1. HfO2:Ce (Pca2₁, Ce on 6.25% of cation sites), (001) film at +2% biaxial strain, one quasi-random Hf30Ce2O64 cell: r2SCAN+rVV10 CN_eff(Ce) 6.7, mean bond length at Ce sites 2.279 angstrom, CN_eff(Hf) 6.6, mean bond length at Hf sites 2.145 angstrom, CN_eff(O) 3.3, mean bond length at O sites 2.151 angstrom
2. ZrO2 in the tetragonal P42/nmc phase with 6.25% cerium substitution on the cation sublattice, clamped to the polar phase's (001) plane at +1% biaxial strain, in its own lowest orientation, one quasi-random Zr30Ce2O64 cell: r2SCAN+rVV10 CN_eff(Ce) 7.3, mean bond length at Ce sites 2.300 angstrom, CN_eff(Zr) 6.1, mean bond length at Zr sites 2.146 angstrom, CN_eff(O) 3.1, mean bond length at O sites 2.154 angstrom